Computed values

1. NbO12Rb2U3 (C2/m): r2SCAN+U magnetic moment 0.00 μ_B/atom
2. Br6K2V (C2/m): r2SCAN+U+rVV10 magnetic moment 0.11 μ_B/atom